[DFT-PBEsol] diamond cubic Si (space group Fd-3m), interstitial Li, charge +1: Li–Si distance to the 4 nearest Si neighbors = 2.44 Å, stretching force constant between lithium and each of its 4 nearest silicon atoms = 2.6 eV/Å², d(Li–Si) for the 5th–10th nearest Si atoms = 2.73 Å, radial spring constant between lithium and the 5th to 10th closest silicon atoms = 0.9 eV/Å²